N12-SX predicts that ordered Ga0.5In0.5Bi in R3m has a calculated band gap of 0.00 eV.